First-principles data

Compound; System; Method; Remark; Result
amorphous In-Ga-Zn-O (In:Ga:Zn = 1:1:2); "In atom (neighbours O at 2.09, 2.11, 2.16, 2.20 and 2.21 Å; nearest metal In at 3.03 Å; 6.34 Å from the defect) at an O vacancy with one H 3.1 Å away (charge 0; as H on metal; the missing O was bonded to 2 Ga and 1 Zn; the metals nearest to the vacant site are In at 1.9 Å, Zn at 2.2 Å, Ga at 2.7 Å, In at 3.0 Å and Ga at 3.1 Å)"; LAK on r²SCAN geometries; "a learned potential made the glass; it may ionize in a larger cell; this form is never the stable one in HSE06"; "atomic s spin population ρs in the PAW sphere 0.002 electrons; p component of the local spin magnetization in the PAW sphere 0.000 electrons; nd↑ − nd↓ in the atom's PAW sphere 0.000 electrons"
InGaZnO4 (amorphous, low density, 5.24 g/cm³); "Ga atom (neighbours O at 1.84, 1.86 and 1.96 Å; nearest metal Zn at 2.74 Å; 1.85 Å from the defect) with the most spin in its sphere at an O vacancy holding one H (charge 0; as H on metal; the missing O was bonded to 2 Ga and 1 Zn; nearest metals Zn at 1.6 Å, Ga at 1.9 Å, Ga at 2.7 Å, Zn at 2.8 Å and Zn at 3.6 Å)"; HSE06 on r²SCAN geometries; "a learned potential made the glass; this form is never the stable one in HSE06"; "atomic s spin population ρs in the PAW sphere 0.140 electrons; p component of the local spin magnetization in the PAW sphere 0.129 electrons; nd↑ − nd↓ in the atom's PAW sphere 0.007 electrons"
Ga-Zn-O in the amorphous phase (Ga:Zn at. ratio 2:1); "O atom (neighbours Ga at 1.99 Å (which has 6 O), Ga at 2.01 Å (4 O), Zn at 2.08 Å (4 O), Ga at 2.17 Å (5 O); 2.62 Å from the defect) at an O vacancy (charge +1; the missing O was bonded to 2 Ga and 1 Zn; nearest metals Ga at 1.7 Å, Ga at 1.8 Å, Zn at 2.1 Å, Zn at 3.1 Å and Ga at 3.3 Å)"; HSE06 on r²SCAN geometries; "a learned potential made the glass; this form is never the stable one in HSE06"; "atomic s spin population ρs in the PAW sphere 0.010 electrons; p component of the local spin magnetization in the PAW sphere 0.090 electrons"
Ga-Zn-O in the amorphous phase (Ga:Zn at. ratio 1:2); "H atom (neighbours Ga at 1.60 Å (which has 3 O); nearest O at 2.73 and 2.73 Å) at an O vacancy holding one H (charge 0; as H on metal; the missing O was bonded to 3 Ga; nearest metals Ga at 1.7 Å, Ga at 1.9 Å, Ga at 2.3 Å, Zn at 3.4 Å and Zn at 3.7 Å)"; r²SCAN; "a learned potential made the glass; it may ionize in a larger cell; this form is never the stable one in HSE06"; atomic s spin population ρs in the PAW sphere 0.024 electrons
amorphous In-Ga oxide (In:Ga = 1:1); "Ga atom (neighbours O at 1.83, 1.84 and 1.90 Å; nearest metal Ga at 3.17 Å; 1.62 Å from the defect) with the most spin in its sphere at an O vacancy (charge +1; the missing O was bonded to 1 In and 2 Ga; nearest metals Ga at 1.6 Å, In at 2.1 Å, Ga at 2.8 Å, In at 3.4 Å and Ga at 3.5 Å)"; LAK on r²SCAN geometries; a learned potential made the glass; "atomic s spin population ρs in the PAW sphere 0.074 electrons; p component of the local spin magnetization in the PAW sphere 0.087 electrons; nd↑ − nd↓ in the atom's PAW sphere 0.011 electrons"
amorphous Ga-Zn oxide (Ga:Zn = 5:1); "O atom (neighbours Ga at 1.80 Å (which has 3 O), Ga at 1.82 Å (4 O); 3.53 Å from the defect) at an O vacancy holding one H (charge 0; as H on metal; the missing O was bonded to 3 Ga; nearest metals Ga at 1.8 Å, Ga at 1.9 Å, Ga at 2.5 Å, Ga at 3.0 Å and Zn at 3.0 Å)"; LAK on r²SCAN geometries; "a learned potential made the glass; this form is never the stable one in HSE06"; "atomic s spin population ρs in the PAW sphere 0.006 electrons; p component of the local spin magnetization in the PAW sphere 0.145 electrons"
amorphous Ga2O3; "O atom (neighbours Ga at 1.85 Å (which has 5 O), Ga at 1.87 Å (4 O), Ga at 1.91 Å (3 O); 5.02 Å from the defect) at an O vacancy holding one H (charge 0; as H on metal; the missing O was bonded to 3 Ga; nearest metals Ga at 1.9 Å, Ga at 2.1 Å, Ga at 2.1 Å, Ga at 3.1 Å and Ga at 3.6 Å)"; r²SCAN; "a learned potential made the glass; this form is never the stable one in HSE06"; "atomic s spin population ρs in the PAW sphere 0.012 electrons; p component of the local spin magnetization in the PAW sphere 0.049 electrons"